Q: What does r2SCAN+rVV10 give for GdIn₁₆CrAs₆Se₃₆ in P1?
A: The volume is 27.1 Å³ per atom.